Computed values

[HSE06] monoclinic ZrSnNa2Te4 (P2/m, #10): E_f = -0.88 eV atom⁻¹
[PBEsol] rhombohedral W6Ta (R-3m, #166): E_f = -0.06 eV atom⁻¹
[HSE06] cubic InCuNiTi (F-43m, #216): E_f = -0.29 eV atom⁻¹
[r2SCAN+SOC] cubic MgCa3 (Pm-3m, #221): E_f = -0.01 eV atom⁻¹
[MS0] tetragonal ScCd2Ge (P4/mmm, #123): E_f = -0.36 eV atom⁻¹
[PBEsol] monoclinic VTiC (Cm, #8): E_f = -0.58 eV atom⁻¹
[HSE06] tetragonal AlZn2MgCa (I-4m2, #119): E_f = -0.20 eV atom⁻¹
[r²SCAN] tetragonal Mg3SrS4 (P4/mmm, #123): E_f = -1.76 eV atom⁻¹